DFT results

formula & symmetry & case & method & calculated lowest direct band-gap energy E_dir [eV] \\
\hline
TiGe₂C₃ & P6₃mc & constrained to the TiSi₂C₃ lattice & HSE06 & 2.502 \\